First-principles data

Q: What does PET-OMAD-S (machine-learned potential) give for Li2AlBS4 (space group No. 82)?
A: The transverse speed of sound in a polycrystal is 3.346 km/s and the elastic Debye temperature is 432.4 K.

Task: estimate the r2SCAN meta-GGA result for ordered Si0.5Sn0.375Ge0.125 (space group No. 215).
Answer: transverse speed of sound in a polycrystal 3.242 km/s and elastic Debye temperature 362.2 K

Task: estimate the SevenNet-l3i5 (machine-learned potential) result for GeSnSiN4 (space group I212121).
Answer: transverse speed of sound in a polycrystal 3.804 km/s and elastic Debye temperature 550.1 K

Task: estimate the MACE-MPA-0 (machine-learned potential) result for Ti5NiBSi2 (space group No. 38).
Answer: transverse speed of sound in a polycrystal 4.268 km/s and elastic Debye temperature 587.8 K

Q: What does rigid-ion Morse (force field) give for Ba2SrTi3O9 (space group No. 156) (remark: doubtful)?
A: The transverse speed of sound in a polycrystal is 3.956 km/s and the elastic Debye temperature is 563.5 K.

Q: What does SevenNet-0 (machine-learned potential) give for TiVNb2O8 (space group No. 71)?
A: The transverse speed of sound in a polycrystal is 3.430 km/s and the elastic Debye temperature is 505.4 K.

Q: What does DFT (PBE) give for ordered Mg0.25Zn0.75O (space group No. 221)?
A: The transverse speed of sound in a polycrystal is 3.558 km/s and the elastic Debye temperature is 548.1 K.

Q: What does Stillinger-Weber (force field) give for ordered HgTe0.25S0.75 (space group No. 215)?
A: The transverse speed of sound in a polycrystal is 1.623 km/s and the elastic Debye temperature is 180.9 K.

Q: What does DFT (PBE) give for ordered Cs0.75K0.25Br (space group No. 229)?
A: The transverse speed of sound in a polycrystal is 1.326 km/s and the elastic Debye temperature is 128.0 K.

Task: estimate the MACE-MPA-0 (machine-learned potential) result for MgCdSe2O8 (space group No. 12).
Answer: transverse speed of sound in a polycrystal 2.661 km/s and elastic Debye temperature 365.4 K

Task: estimate the PET-MAD-S 1.6 (machine-learned potential) result for Na5LiCl4Br2 (space group No. 5).
Answer: transverse speed of sound in a polycrystal 2.386 km/s and elastic Debye temperature 279.4 K

Task: estimate the SevenNet-0 (machine-learned potential) result for MgCd2Zn3O6 (space group No. 146).
Answer: transverse speed of sound in a polycrystal 2.396 km/s and elastic Debye temperature 335.2 K